Si dangling bond (backed by three C) with P in place of the Si near the interface of SiO2 on the polar faces of 4H-SiC (model 3), 0.7 Å deep in 4H-SiC, interface 1, Si-face (0001) 4H-SiC/SiO₂ by HSE06 hybrid DFT (remark: one site in one model) -> net spin moment (charge state 0) 0.00 μB, length of the P atom's shortest bond, to C (charge state 0) 1.89 Å, intrinsic atomic orbital (IAO) charge of the P atom (charge state 0) 0.53 e